We ran r2SCAN meta-GGA on a CdZn₃Se₂Te₂(010) slab in Cm (8.4 Å thick film) and found that its surface energy σ is 0.28 J m⁻².
We ran r2SCAN meta-GGA on a TiTaW₂(110) slab in F-43m (11.2 Å thick film) and found that its surface energy σ is 2.73 J m⁻².
We ran EAM (force field) on the (110) surface of Zr2Cu in I4/mmm (11.3 Å film) and found that its surface energy σ is 1.27 J m⁻².
When the (101) surface of Tl2PtCl4Br2 in I4/mmm (11.4 Å film) is calculated with r²SCAN+SOC (remark: doubtful: it includes the strain energy of another functional's geometry), the surface energy σ is 0.08 J m⁻².
When a K₂Ti₂O₅(010) slab in C2/m (5.7 Å thick film) is calculated with HSE06 hybrid DFT, the surface energy σ is 0.61 J m⁻².
When the (110) surface of TiTaCo2 in P4/mmm (8.0 Å film) is calculated with EAM (force field), the surface energy σ is 1.92 J m⁻².
When the (110) surface of Cs2PtF6 in Fm-3m (9.5 Å film) is calculated with DFT (PBEsol), the surface energy σ is 0.14 J m⁻².
When the (10-10) surface of SrAgIn in P-62m (13.5 Å film) is calculated with DFT (PBEsol), the surface energy σ is 0.76 J m⁻².
We ran HSE06 hybrid DFT on a Pt₅Al(100) slab in C2/m (5.7 Å thick film) (remark: doubtful: it includes the strain energy of another functional's geometry) and found that its surface energy σ is 1.63 J m⁻².
We ran r2SCAN meta-GGA on an AuBi(10-10) slab in P6₃/mmc (7.9 Å thick film) and found that its surface energy σ is 0.39 J m⁻².
We ran DFT (PBEsol) on a Zr₃Co₂Cu(110) slab in P4/mmm (4.5 Å thick film) and found that its surface energy σ is 1.61 J m⁻².
When a CsCl-type LuCd(110) slab in Pm-3m (12.8 Å thick film) is calculated with r²SCAN+SOC, the surface energy σ is 1.17 J m⁻².